[evGW0@PBEsol] CO2 (Pbcn): calculated minimum vertical band gap = 10.87 eV
[DFT-HSE06] mercury vanadium oxide (HgV2O6) (Amm2): formation enthalpy = -1.89 eV per atom